Compound & Space group & System & Theory & Result \\
\hline
Ga2MgSe2Te2 & C2, no. 5 & +1% biaxial strain parallel to (100) & BEEF-vdW & ΔE vs. the undeformed cell 0.741 meV atom⁻¹; average of the two in-plane principal stresses (tension taken as positive) 0.429 GPa \\
Ni4LaSi & Cmmm, no. 65 & - & DFT (PBEsol) & electronic density of states near the Fermi level (within about 0.4 eV) 0.611 states/eV per atom \\
Nb7Ge & Pm-3, no. 200 & - & HSE06 hybrid DFT & volume 18 A^3/atom \\
Sn2Pb2MgTe5 & Imm2, no. 44 & - & DFT (PBEsol) & minimum optical phonon frequency ω_min at the Γ point (imaginary modes negative) 32.29 cm⁻¹ \\
ordered AlAs0.5Sb0.5 & P-4m2, no. 115 & [110] axis strained uniaxially by -1.5% & r2SCAN meta-GGA & ⟨ε_⊥⟩ 0.491 % \\
Ga2MgGeN4 & I-42m, no. 121 & - & DFT (PBEsol) & volume 12 A^3/atom \\
ordered Ge0.2Si0.8 & C2/m, no. 12 & - & r2SCAN meta-GGA & volume 21 A^3/atom \\
ordered K1.5Rb0.5AuP & Pm, no. 6 & - & WC & CBM effective mass 0.28 m₀ \\